Ta4B3Sn (space group P63/mmc), neutral B vacancy (site 2 of 2), 48-atom cell
functional: GGA-PBEsol
N(E) within ~0.4 eV of E<sub>F</sub>: 0.303 states/eV per atom

Ge<sub>2</sub>PdPt<sub>7</sub>Si<sub>6</sub> (space group Pm, No. 6), neutral Pt self-interstitial (Pt<sub>i</sub>), 32 atoms/cell
functional: HSE
N(E) within ~0.4 eV of E<sub>F</sub>: 0.199 states/eV per atom

Bi<sub>8</sub>Pd<sub>3</sub>Pt (space group R-3, No. 148)
functional: GGA-PBEsol
N(E) within ~0.4 eV of E<sub>F</sub>: 0.446 states/eV per atom

PSSc<sub>4</sub>Se<sub>2</sub> (space group P2/m, No. 10), neutral S self-interstitial (S<sub>i</sub>), 32 atoms/cell
functional: r²SCAN
N(E) within ~0.4 eV of E<sub>F</sub>: 0.413 states/eV per atom

AgCu<sub>2</sub>I<sub>4</sub> (space group I-4, No. 82), Br dopant on an I site (Br<sub>I</sub>), 1 of 20 replaced
functional: HISS
N(E) within ~0.4 eV of E<sub>F</sub>: 0.605 states/eV per atom

SnGe3Si (space group Cm), neutral Si vacancy (site 2 of 2), 30-atom cell
functional: GGA-PBEsol
remark: doubtful: it relaxed to a cell whose proportions differ from the given one's by over 8%
N(E) within ~0.4 eV of E<sub>F</sub>: 0.255 states/eV per atom

C<sub>3</sub>HfTi<sub>2</sub> (space group I4/mmm, No. 139), neutral Hf vacancy (V<sub>Hf</sub>), 30 atoms/cell
functional: HSE
N(E) within ~0.4 eV of E<sub>F</sub>: 0.177 states/eV per atom

Pt<sub>5</sub>SSe<sub>8</sub>Te (space group P3m1, No. 156), neutral Pt vacancy (V<sub>Pt</sub>) (site 5 of 5), 45 atoms/cell
functional: DFT-LDA
N(E) within ~0.4 eV of E<sub>F</sub>: 0.314 states/eV per atom

Ca<sub>2</sub>Ge<sub>3</sub>Ir<sub>4</sub>Zn (space group P-4m2, No. 115), neutral Ge antisite on the Ir site (Ge<sub>Ir</sub>) (site 2 of 3), 30 atoms/cell
functional: r²SCAN
N(E) within ~0.4 eV of E<sub>F</sub>: 0.391 states/eV per atom

TiW<sub>7</sub> (space group P4/mmm, No. 123), neutral Ti vacancy (V<sub>Ti</sub>), 32 atoms/cell
functional: GGA-PBEsol
N(E) within ~0.4 eV of E<sub>F</sub>: 0.551 states/eV per atom

Pt<sub>4</sub>Si<sub>4</sub>Ti<sub>2</sub>Zr (space group Imm2, No. 44)
functional: HISS
N(E) within ~0.4 eV of E<sub>F</sub>: 0.165 states/eV per atom
energy relative to the composition-weighted average of Zr<sub>3</sub>Pt<sub>4</sub>Si<sub>4</sub> and Ti<sub>3</sub>Pt<sub>4</sub>Si<sub>4</sub> in their Immm forms: 24.31 meV/atom

RuCu4Al5 (space group Cm)
functional: r²SCAN+rVV10
N(E) within ~0.4 eV of E<sub>F</sub>: 0.303 states/eV per atom